Computed values

According to r²SCAN+rVV10, Mn$_2$BaTe$_6$ (I4/mmm, no. 139) has a photon-energy span of the optically clear window above the lowest-lying plasmon mode of 0.00 eV, a width of the hyperbolic energy window of 1.99 eV, a chroma √(a*² + b*²) of 26, a CIE L* of 74, an a* (+ red, − green) of 21 and a color coordinate b* of 15.
According to r²SCAN+rVV10, Pd$_3$Mg$_3$LiGeSb$_2$ (Imm2, no. 44) has a photon-energy span of the optically clear window above the lowest-lying plasmon mode of 0.00 eV, a width of the hyperbolic energy window of 0.00 eV, a chroma √(a*² + b*²) of 39, a CIE L* of 50, an a* (+ red, − green) of 32 and a color coordinate b* of -22.
At the r2SCAN level, W$_2$Na$_2$O$_5$N (P4/mmm, no. 123) shows a photon-energy span of the optically clear window above the lowest-lying plasmon mode of 0.89 eV, a width of the hyperbolic energy window of 0.22 eV, a chroma √(a*² + b*²) of 30, a CIE L* of 35, an a* (+ red, − green) of 15 and a color coordinate b* of -26.
According to r2SCAN, Y$_2$TeI$_2$ (R-3m, no. 166) has a photon-energy span of the optically clear window above the lowest-lying plasmon mode of 0.87 eV, a width of the hyperbolic energy window of 1.03 eV, a chroma √(a*² + b*²) of 54, a CIE L* of 74, an a* (+ red, − green) of -23 and a color coordinate b* of 48.
At the r²SCAN+rVV10 level, Sc$_3$As$_2$S (Immm, no. 71) shows a photon-energy span of the optically clear window above the lowest-lying plasmon mode of 0.00 eV, a width of the hyperbolic energy window of 0.00 eV, a chroma √(a*² + b*²) of 2, a CIE L* of 65, an a* (+ red, − green) of -1 and a color coordinate b* of -2.
At the r2SCAN level, NiSrH$_3$ (Pm-3m, no. 221) shows a photon-energy span of the optically clear window above the lowest-lying plasmon mode of 0.17 eV, a width of the hyperbolic energy window of 0.00 eV, a chroma √(a*² + b*²) of 19, a CIE L* of 43, an a* (+ red, − green) of -8 and a color coordinate b* of -18.
According to r2SCAN, Ba3Nb3W2O15 (P4/m) has a photon-energy span of the optically clear window above the lowest-lying plasmon mode of 1.84 eV, a width of the hyperbolic energy window of 0.00 eV, a chroma √(a*² + b*²) of 32, a CIE L* of 21, an a* (+ red, − green) of 21 and a color coordinate b* of -25.
At the r2SCAN level, layered perovskite Sr2MoO4 (I4/mmm) shows a photon-energy span of the optically clear window above the lowest-lying plasmon mode of 0.18 eV, a chroma √(a*² + b*²) of 30, a CIE L* of 57, an a* (+ red, − green) of -10, a color coordinate b* of 29 and a smallest principal plasma frequency ħω_p of 0.20 eV.
At the r2SCAN level, BaK$_3$Si$_8$ (P6/mmm, no. 191) shows a photon-energy span of the optically clear window above the lowest-lying plasmon mode of 0.19 eV, a width of the hyperbolic energy window of 0.65 eV, a chroma √(a*² + b*²) of 25, a CIE L* of 46, an a* (+ red, − green) of 17 and a color coordinate b* of -18.
According to r2SCAN, Ti$_7$O$_9$N$_2$ (C2/m, no. 12) has a photon-energy span of the optically clear window above the lowest-lying plasmon mode of 0.00 eV, a width of the hyperbolic energy window of 0.00 eV, a chroma √(a*² + b*²) of 22, a CIE L* of 52, an a* (+ red, − green) of 11 and a color coordinate b* of 19.
According to r2SCAN, Al$_{11}$Cu$_5$Li$_{16}$ (I-43m, no. 217) has a photon-energy span of the optically clear window above the lowest-lying plasmon mode of 0.00 eV, a width of the hyperbolic energy window of 0.00 eV, a chroma √(a*² + b*²) of 33, a CIE L* of 64, an a* (+ red, − green) of 28 and a color coordinate b* of -17.
According to r2SCAN, HfN (P6$_3$/mmc, no. 194) has a photon-energy span of the optically clear window above the lowest-lying plasmon mode of 0.00 eV, a width of the hyperbolic energy window of 0.00 eV, a chroma √(a*² + b*²) of 7, a CIE L* of 90, an a* (+ red, − green) of -1 and a color coordinate b* of 7.
According to r²SCAN+rVV10, Ta$_2$SnIn$_2$O$_6$ (Cmcm, no. 63) has a photon-energy span of the optically clear window above the lowest-lying plasmon mode of 0.45 eV, a width of the hyperbolic energy window of 2.95 eV, a chroma √(a*² + b*²) of 4, a CIE L* of 83, an a* (+ red, − green) of -1 and a color coordinate b* of 4.
According to r2SCAN, 3R-TaS$_2$ has a photon-energy span of the optically clear window above the lowest-lying plasmon mode of 0.79 eV, a width of the hyperbolic energy window of 0.75 eV, a chroma √(a*² + b*²) of 8, a CIE L* of 55, an a* (+ red, − green) of 3 and a color coordinate b* of -8.
According to r2SCAN, Re$_4$W$_3$Al$_4$NaO$_{27}$ (Pc, no. 7) has a photon-energy span of the optically clear window above the lowest-lying plasmon mode of 1.29 eV, a width of the hyperbolic energy window of 0.26 eV, a chroma √(a*² + b*²) of 49, a CIE L* of 25, an a* (+ red, − green) of 45 and a color coordinate b* of -20.
According to r2SCAN, ZnLa$_2$O$_2$ (I4/mmm, no. 139) has a photon-energy span of the optically clear window above the lowest-lying plasmon mode of 0.00 eV, a width of the hyperbolic energy window of 0.08 eV, a chroma √(a*² + b*²) of 15, a CIE L* of 56, an a* (+ red, − green) of -13 and a color coordinate b* of 7.